First-principles data

bismuth ferrite (21-30) surface in P63cm | r2SCAN+rVV10 (remark: perhaps lowered by a distortion) | surface energy: 0.56 J/m²